Simulation summary

optB88-vdW gives the (0001) facet of α-Zr (thickness t = 12.8 Å) (remark: doubtful: it includes the strain energy of another functional's geometry) a surface energy of 1.83 J/m2. As measured, Zr (α (hcp), P63/mmc) has a mean surface energy of 1.9 J/m². PET-OMAD-S+D3(BJ) (machine-learned potential) gives the (101̄0) facet of 2H-GaAs (thickness t = 6.9 Å) a surface energy of 0.84 J/m2. Experiment gives GaAs (zinc-blende, F-43m) a surface energy of 0.86 J/m² ((110) face). GGA-PBE predicts that the (001) facet of Pd₂GeSi (P2₁/m) (thickness t = 6.3 Å) has a surface energy of 1.11 J/m2. GGA-PBEsol predicts that the (11-20) surface of ScIn2GaN4 (R-3m) (6.4 Å film) has a surface energy of 1.77 J/m2.